First-principles data

- amorphous SiO2 with 4.1 OH per nm², C atom (bonded to 3 H and N; one of 6 alike) of intact adsorbed Al(NMe2)3, coverage 0.69 per nm²: r2SCAN ΔSCF on r2SCAN+rVV10 geometries (remark: not checked against measurements; one small patch, and a learned potential made the glass; the surface is metastable, as it has a lower form; at best metastable, as a reacted form is lower) shift in carbon 1s binding energy from that of C bonded to 3 H and N in vapor-phase tris(dimethylamino)aluminum (TDMAA) -0.07 eV, initial-state part of the C 1s shift (relative to C bonded to 3 H and N in gaseous Al(NMe2)3) 0.72 eV, final-state (screening) part of the C 1s shift (relative to C bonded to 3 H and N in gaseous Al(NMe2)3) -0.79 eV
- Si(100)-(2×1), with one Cl on each dimer atom, C atom (in C2H5; bonded to 3 H and C) of reacted GaEt3 (split into C4H10ClGa (with Cl from the slab, with no bond to the surface) and C2H5 (on Si)), coverage 0.85 per nm²: PBEsol ΔSCF on r2SCAN+rVV10 geometries (remark: not checked against measurements; other products may be lower) C 1s XPS chemical shift vs. C bonded to 3 H and one C in gaseous TEGa -0.79 eV
- Ru(0001) surface with a 1/4 ML p(2×2) oxygen adlayer in hcp hollow sites, C atom (bonded to H, 2 C and Hf; one of 10 alike) of intact adsorbed HfCp2Cl2, 0.99 nm⁻² coverage: PBEsol ΔSCF on r2SCAN+rVV10 geometries (remark: not checked against measurements) core-level C 1s binding-energy shift (relative to C bonded to H, 2 C and Hf in gaseous HfCp2Cl2, after adding the adsorbate-free surface's work function) -0.92 eV
- hydroxylated α-Al₂O₃(0001) surface with 15.3 bridging OH groups per nm², C atom (bonded to 3 H and C; one of 2 alike) of intact adsorbed ZnEt2, 0.73 nm⁻² coverage: HSE06 ΔSCF on r2SCAN+rVV10 geometries (remark: not checked against measurements) core-level C 1s binding-energy shift (relative to C bonded to 3 H and C in gaseous ZnEt2) -1.47 eV
- bare Mo(110) slab, C atom (in C6H6N; bonded to H and 2 C, and to Mo of the surface; C-C 1.43 to 1.45 Å, C-surface Mo 2.39 Å) of the adsorbed product of the step aniline → NHPh* + H* (aniline dissociates at a bond to H), 0.89 nm⁻² coverage: r2SCAN ΔSCF on r2SCAN+rVV10 geometries (remark: not checked against measurements; the product may have lower forms) C 1s core-electron binding energy shift (ΔCEBE) relative to C attached to H and 2 C in an isolated aniline molecule (adjacent heavy atoms at 1.39 and 1.40 Å), after adding the adsorbate-free slab's work function -0.71 eV, initial-state part of the C 1s shift (relative to C bonded to H and 2 C in gaseous aniline, 1.39 and 1.40 Å from its heavy neighbours, after adding the adsorbate-free surface's work function) 2.13 eV, final-state (screening) part of the C 1s shift (relative to C bonded to H and 2 C in gaseous aniline, 1.39 and 1.40 Å from its heavy neighbours, after adding the adsorbate-free surface's work function) -2.84 eV
- hydroxylated m-HfO₂(1̄11) with terminal and bridging OH coverages of 2.3 and 2.3 nm⁻², C atom (bonded to 3 H and N; one of 2 alike) of intact adsorbed HNMe2, 0.76 nm⁻² coverage: PBEsol ΔSCF on r2SCAN+rVV10 geometries (remark: not checked against measurements) core-level C 1s binding-energy shift (relative to C bonded to 3 H and N in gaseous HNMe2) -0.85 eV
- bare RuAl(110), C atom (bonded to 3 H and Pt) of intact adsorbed Pt(MeCp)Me3, coverage 1.00 per nm²: RPBE ΔSCF on r2SCAN+rVV10 geometries (remark: not checked against measurements; partly dissociated, with a bond stretched by over 18%; at best metastable, as a reacted form is lower) ΔEB(C 1s) relative to C bound to 3 H and Pt in Pt(MeCp)Me3 vapor, vacuum-referenced by adding the adsorbate-free surface's work function -1.11 eV